Computed values

| compound | symmetry | method | density of states within about 0.2 eV of the Fermi level [states/eV per atom] |
|---|---|---|---|
| Sc₃W₂Se | Immm | r2SCAN+SOC | 1.067 |